[r2SCAN] Br4ClInK2 (space group I4mm): mean electron effective mass = 0.52 electron masses
[r2SCAN] ordered Cs2.5K0.5Sb (space group P-6m2): mean electron effective mass = 0.20 electron masses
[PBEsol] Na2SeSnTe (space group P2_1/m): mean electron effective mass = 0.28 electron masses
[HSE06+D3] C6H16O4P2 (space group P-1), at p = 4 GPa: mean electron effective mass = 0.96 electron masses
[revTPSS] AlCu2GaO4 (space group P-3m1): mean electron effective mass = 0.52 electron masses
[r2SCAN] Br4CuIn (space group I-4): mean electron effective mass = 0.42 electron masses
[r2SCAN+D3(BJ)] CO2-III (space group Cmce): mean electron effective mass = 0.71 electron masses
[SCAN] AlAsGa5P5 (space group P3m1) (remark: doubtful): mean electron effective mass = 0.31 electron masses
[PBEsol] KLiZn3O4 (space group Cm), +1.5% biaxial strain in the (001) plane, other dimensions held: mean electron effective mass = 0.28 electron masses
[HSE06+D3(BJ)] C10H6Cl2N2S2 (space group P-1), at 3 GPa: mean electron effective mass = 0.74 electron masses
[LDA] BaSeSr3Te3 (space group Amm2), biaxial ε∥ = +2%, (010) plane (remark: doubtful): mean electron effective mass = 0.33 electron masses
[PBEsol] CsF6KSn (space group P312): mean electron effective mass = 0.76 electron masses